* SbSe2, Sn-on-Sb substitution (SnSb) in a sheet, sublattice concentration 1/12: GGA-PBEsol work function 5.31 eV